r2SCAN meta-GGA run on CaMgGa (Pmmn) finished: mean Bader charge on calcium atoms = 1.33 e, mean Bader charge on magnesium atoms = 1.32 e, mean Bader charge on gallium atoms = -2.66 e
r²SCAN+rVV10 run on Ag2CuSbTe4 (I-42m) finished: elastic stiffness C11 = 59.4 GPa, elastic stiffness C12 = 43.5 GPa, elastic stiffness C13 = 44.5 GPa, elastic stiffness C33 = 60.2 GPa, elastic stiffness C44 = 18.1 GPa, elastic stiffness C66 = 13.2 GPa